We ran vdW-DF2 on ordered LiCl0.75Br0.25 in Cmmm, #65 (-3% uniaxial strain along [100]) and found that its min. optical phonon freq. at Γ (imag. as negative) is 89.18 cm⁻¹.
We ran LAK on Pt2NCl in P-4m2, #115 (+1.6% biaxial strain in the (001) plane) and found that its min. optical phonon freq. at Γ (imag. as negative) is 97.93 cm⁻¹.
We ran MACE-MPA-0 (machine-learned potential) on V2SiN2S2 in P-6m2, #187 (-0.8% biaxial strain in the (0001) plane) and found that its min. optical phonon freq. at Γ (imag. as negative) is 74.44 cm⁻¹.
When ordered CdS0.8Se0.2 in C2/m, #12 is calculated with SevenNet-l3i5 (machine-learned potential), the min. optical phonon freq. at Γ (imag. as negative) is 48.37 cm⁻¹.
We ran PET-OMat-S (machine-learned potential) on MnCo7 in Cmm2 and found that its min. optical phonon freq. at Γ (imag. as negative) is 140.1 cm⁻¹.
We ran SevenNet-0 (machine-learned potential) on CuSbZr2O6 in P4/mmm, #123 and found that its min. optical phonon freq. at Γ (imag. as negative) is -271.4 cm⁻¹.
We ran DFT (PBE) on AlAsO4 (aluminum arsenate) in I-4, #82 and found that its min. optical phonon freq. at Γ (imag. as negative) is 131.1 cm⁻¹.
When CdCl2 (cadmium chloride) in R-3m, #166 (-1.5% uniaxial strain along [1-100]) is calculated with DFT-LDA, the min. optical phonon freq. at Γ (imag. as negative) is 142.9 cm⁻¹.
We ran r2SCAN meta-GGA on La2BiF2Cl in P4mm, #99 and found that its min. optical phonon freq. at Γ (imag. as negative) is 53.34 cm⁻¹.
We ran DFT (PBE) on TiW in Cmme and found that its min. optical phonon freq. at Γ (imag. as negative) is 51.63 cm⁻¹.
When In2NSb in P-4m2, #115 is calculated with PET-MAD-S 1.6 (machine-learned potential), the min. optical phonon freq. at Γ (imag. as negative) is 70.30 cm⁻¹.
We ran PET-OMat-S (machine-learned potential) on the Ni-In compound Ni2In3 in P-3m1, #164 (+2% biaxial strain in the (0001) plane) and found that its min. optical phonon freq. at Γ (imag. as negative) is 92.50 cm⁻¹.